First-principles data

1. fluorite-type CoSi2, (110) biaxial strain, ε = +2%: DFT (PBEsol) ρ(300 K) 10.6 micro-ohm cm; vs measured: unstrained CoSi2 (fluorite, Fm-3m): resistivity = 15 μΩ cm (298 K, approximate)
2. NaAgC2 (space group P4/mmm): PET-MAD-S 1.6 (machine-learned potential) B0 42 GPa
3. orthorhombic V2B3 (space group Cmcm), uniaxially strained by +3% along [100], zero transverse strain: r2SCAN+rVV10 mean density of states in a window of roughly ±0.2 eV centred on EF 0.400 states/eV per atom, E_strain 11.41 meV per atom, σ (uniaxial, tension positive) 14.34 GPa
4. trigonal Ca2Au2AsP (space group P3m1): optB88-vdW (remark: without LO-TO splitting) highest Γ-point phonon frequency 230 1/cm
5. tetragonal KTlH2F4 (space group I422): AFQMC cohesive energy per atom 3.514 eV/atom
6. R-Nb2O5 (space group C2/m), uniaxial strain ∥ [001]: -1%: r2SCAN meta-GGA E_strain 0.952 meV per atom, σ (uniaxial, tension positive) -2.234 GPa
7. monoclinic AuAgSe4 (space group P2/c): PET-OMAD-S (machine-learned potential) VRH shear modulus G 18.46 GPa, aggregate Young's modulus Y (VRH) 48.38 GPa, polycrystalline Poisson's ratio ν (Hill average) 0.310, longitudinal wave velocity of the polycrystalline aggregate 2.939 km/s, polycrystalline shear wave velocity 1.541 km/s, Debye characteristic temperature from elastic data 182.9 K
8. monoclinic Ca2SiF8 (space group C2/m): SCAN+rVV10 V/N 12.1 Å³ per atom